* As vacancy in the interface region of Al<sub>2</sub>O<sub>3</sub> on As-terminated GaAs(001), 3.6 Å into the GaAs from interface 1, the upper As-terminated (001) face of GaAs against Al2O3, at a site bonded to 4 Ga: HISS (remark: one site in one model; a metastable level in HSE06; the defect moves or rebonds away from this site; not converged with the cell's size; the same calculation in HSE06 missed its lab check) energy of the 0/-1 transition level relative to the valence-band edge of GaAs 0.69 eV, energy of the -1/-2 transition level relative to the valence-band edge of GaAs 1.34 eV, energy of the -2/-3 transition level relative to the valence-band edge of GaAs 1.38 eV
* single gold atom on the (100) face of palladium: RPBE (remark: the same calculation in r2SCAN+rVV10 missed its lab check on metal adatoms; the slab's magnetism may be an artefact) adsorption energy relative to the free atom (negative = bound) -2.576 eV
* hydroxylated (-111) surface of monoclinic HfO<sub>2</sub> with 2.3 terminal and 2.3 bridging OH groups per nm², C atom (in C9H17N2Zr; bonded to H, 2 C and Zr; one of 5 alike) of the adsorbed product of the step O-H* + ZrCp(NMe2)3 → O-Zr(C5H5)(NMe2)2* + HNMe2, areal coverage of 0.76 per square nanometer: HSE06 ΔSCF on r²SCAN+rVV10 geometries (remark: not checked against measurements; the product may have lower forms) C 1s CLS vs. gaseous ZrCp(NMe2)3 (C bonded to H, 2 C and Zr) -0.21 eV
* Ag(111) clean surface, reaction H2 → H* + H* (dissociative adsorption), cell cross-section 1.15 nm² parallel to the surface: rev-vdW-DF2//r²SCAN+rVV10 (remark: r2SCAN+rVV10 missed its lab check on barriers) activation barrier from the adsorbed state 1.19 eV, E<sub>TS</sub> − E(separated reactants) 1.17 eV, reverse barrier 0.47 eV, overall kinetic barrier (largest cumulative energy climb between any state and a later one) 1.19 eV